- a Ga dangling bond (backed by two As and one O) with added O near the interface of Al2O3 on cation-terminated In0.5Ga0.5As(001), 0.4 Å into the In0.5Ga0.5As from interface 1, the upper cation-terminated (001) face of In0.5Ga0.5As against Al2O3: DFT-r2SCAN (remark: one site in one model; one charge is only metastable; a lower structure may be missing; the passivant also bonds to other atoms; the same calculation in HSE06 missed its lab check) energy of the +1/0 transition level relative to the valence-band edge of In0.5Ga0.5As 0.96 eV
- an As vacancy near the interface of pseudomorphic In0.5Al0.5As on In0.5Ga0.5As(001), 2.2 Å into the In0.5Al0.5As from interface 1, at a site bonded to 2 Al + 2 In: TASK (remark: one site in one model; one charge is only metastable; the defect moves or rebonds away from this site; not converged with the cell's size; the same calculation in HSE06 missed its lab check) energy of the -1/-3 transition level relative to the valence-band edge of In0.5Ga0.5As 1.22 eV
- In vacancy near the interface of pseudomorphic In0.5Ga0.5As on InP(001), 5.1 Å into the In0.5Ga0.5As from interface 1, at a site bonded to 4 As: HISS (remark: one site in one model; a metastable level in HSE06; the same calculation in HSE06 missed its lab check) energy of the -1/-2 transition level relative to the valence-band edge of In0.5Ga0.5As 0.53 eV